DFT results

crystal & space group & case & theory & remark & result \\
\hline
cobalt antimonate & P$\bar{3}$1m & neutral antisite cobalt on the antimony sublattice (CoSb), 27-atom simulation cell, with respect to the elemental phases & DFT-r2SCAN & not the ground state & defect formation enthalpy ΔH$_{f}$ 2.96 eV \\
WCl3Br & C2/m & I substituting for Cl (2-fold site), 16.7% I & CAM-B3LYP & - & calculated E$_{LUMO}$ − E$_{HOMO}$ 3.794 eV \\
cadmium hexafluorozirconate(0 0 1) & Fm$\bar{3}$m & slab thickness = 4.2 Å & DFT-HSE06 & - & E$_{surf}$ 0.33 J m⁻² \\
Y$_{2}$NiP(1 1 0) & Amm2 & slab thickness = 8.3 Å & WC & - & average DOS within approximately ±0.2 eV of the Fermi level 0.651 states/eV per atom \\